First-principles data

We ran HSE06 on r2SCAN geometries on an O atom (bonded to 2 Ga and 1 Zn; 3.48 Å from the defect) at an O vacancy (charge +2; the missing O was bonded to 2 In, 1 Ga and 1 Zn; nearest metals Zn at 2.5 Å, In at 2.5 Å, Ga at 2.7 Å, In at 2.8 Å and Zn at 3.1 Å) in InGaZnO₄ in the amorphous state (remark: such values missed their lab check; a learned potential made the glass) and found that its quadrupole coupling C_Q of ¹⁷O is 5.66 MHz.